With DFT-HSE06, we obtain for Mg2HfO4 (space group C2/m) a computed smallest valence-to-conduction band separation at the same k-point of 5.49 eV, a computed Eg (with SOC) of 5.48 eV and a computed lowest direct energy gap with spin–orbit effects of 5.48 eV.
Calculations on RbKNa2O2 (space group P-3m1) with DFT-HSE06 yield a computed smallest valence-to-conduction band separation at the same k-point of 3.25 eV and a computed Eg (with SOC) of 3.24 eV.